Simulation summary

tetragonal BaTiO3 (P4mm), +1% uniaxial strain along [100] by r2SCAN → cell parameter along the c axis 4.091 Å, volumetric mass density 5.952 g/cc, average nearest-neighbor distance 2.088 Å, longest O–neighbour distance in the first coordination sphere 2.012 Å, mean transverse strain ε_trans -0.349 % [observed: unstrained BaTiO3 (perovskite, P4mm): density 6 g/cm³ (approximate); unstrained BaTiO3 (tetragonal, P4mm): a = 3.994, c = 4.038 Å (phase stable 263-397 K)]